Simulation summary

formula & case & theory & remark & IP (bulk VBM, higher-vacuum-level side) [eV] & depth of the bulk valence band maximum below the lower of the two surface vacuum levels [eV] \\
\hline
free-standing cubic (P-43m) ZrO2(111) slab with 8 cation layers & bare surfaces, constrained to its original symmetry & one-shot HSE06 on r²SCAN+rVV10 orbitals and geometries & this method missed its lab check; keeps its phase only while its symmetry is held; the k-mesh can miss a band edge & 8.37 & 8.29 \\
slab model of the antipolar orthorhombic Pbca HfO2 (001) surface (free-standing, 6 cation layers) & indexed with a = 10.0 Å, b = 5.2 Å, c = 5.0 Å, coverage of 2 H2O per 52 Å² on each surface & one-shot HSE06 on r²SCAN+rVV10 orbitals and geometries & this method missed its lab check; sensitive to the arrangement of H; the k-mesh can miss a band edge & 8.28 & 7.88 \\